Calculated properties

crystal; space group; system; theory; result; expt.
AgInS₂(112̄0) surface; R3̄m; 3.8-Å-thick slab; LDA; calculated band gap E_g 2.6 eV; bulk AgInS2 (phase not stated): band gap 1.9 eV (300 K, thermal gap)
Ga₂Al₂N₂AsP; P2; Si_P, 1 in every 4 substituted; PBE; energy of substitution 1.9 eV; -